Calculated properties

Task: estimate the rev-vdW-DF2 result for the reaction 1/2 [RhCl(CO)2]2(g) + 4/3 SiH3CH3(g) → RhSi(s) + 1/3 SiHCl3(g) + 2 CO(g) + 11/6 H2(g) + 4/3 CH3(g) (remark: this method missed its lab check, putting depositions too far uphill).
Answer: Gibbs free energy of reaction at 200 °C and 1 bar partial pressure of each gas -0.56 eV

Q: What does rev-vdW-DF2 give for the overall reaction Mo(PF₃)₆ (g) + 2SiHCl₃ (g) + 2H₂ (g) → MoSi₂ (s) + 6PF₃ (g) + 6HCl (g) (remark: this method missed its lab check, putting depositions too far uphill)?
A: The Gibbs free energy of reaction at 200 °C and 1 bar partial pressure of each gas is 0.34 eV, the Gibbs free energy of reaction at 300 °C and 1 bar partial pressure of each gas is -0.76 eV and the Gibbs free energy of reaction at 400 °C and 1 bar partial pressure of each gas is -1.84 eV.